Within BEEF-vdW, InGa3Al2P6 (space group C2) is found to have a calculated band gap of 1.64 eV. Within optPBE-vdW, the (100) surface of Na5BrI4 (space group I4/mmm) (9.0 Å film) is found to have a calculated band gap of 2.99 eV. Within WC, ordered W0.5Mo0.5Si0.5Ge1.5 (space group Amm2) is found to have a calculated band gap of 0.00 eV. VSn2 (0001) (space group P6422) (9.7 Å thick) was studied in HSEsol, where its calculated band gap equals 0.00 eV.